DFT results

When TaCl5* + AlH3* → AlH3Cl* + TaCl4* on Al3Ta(110) (Al termination) is calculated with harmonic transition-state theory on r2SCAN+rVV10//rev-vdW-DF2 (remark: the same calculation in rev-vdW-DF2 missed its lab check on barriers; the program warned about an electronic state), the log10 of the site-normalized backward rate constant in s⁻¹ at unit coverages, 300 °C is -0.3.